Computed values

PBEsol+D3(BJ) gives PbCd4SeTe4 in R3m (remark: doubtful: it includes the strain energy of another functional's geometry) a ΔHf of -0.22 eV/atom. PET-OMat-S (machine-learned potential) predicts that Ba2Mg2Sb2O in P63/mmc has a volume of 29.3 A^3/atom. LDA gives tetragonal CrFe2Pd2 in I4/mmm, tetragonal (at a pressure of 4.5 GPa) (remark: doubtful: the result may owe much to the strain of another method's geometry) a density of electronic states g(E) within roughly 0.2 eV on either side of the Fermi level of 1.175 states/eV per atom, a spin polarization near the Fermi level of -12.57 % and a largest local spin magnetic moment μ_spin of 2.256 μB. HSE06 gives rhombohedral Cl3GeNa in R3c, rhombohedral (biaxially strained by +2.25% in the (0001) plane) a theoretical minimum direct energy gap of 5.039 eV. PBEsol gives orthorhombic CN2V2Zr in Imm2, orthorhombic (remark: without LO-TO splitting) an ω_max(Γ) of 669 1/cm. PBEsol predicts that tetragonal AuPd5 in P4/mmm, tetragonal has a Hill-averaged shear modulus GH of 50.79 GPa, a Hill Young's modulus EH of 140.4 GPa, an elastic tensor component C11 of 283.6 GPa, an elastic tensor component C12 of 137.0 GPa, an elastic tensor component C13 of 179.8 GPa and an elastic tensor component C33 of 233.4 GPa. HSE06 gives trigonal Au2BaGa2Sc in P-3m1, trigonal a bulk modulus B0 of 68 GPa. r²SCAN predicts that orthorhombic As2K3Na6P in Immm, orthorhombic (biaxially strained by -1.5% in the (010) plane) (remark: without LO-TO splitting) has an ω_max(Γ) of 210 1/cm.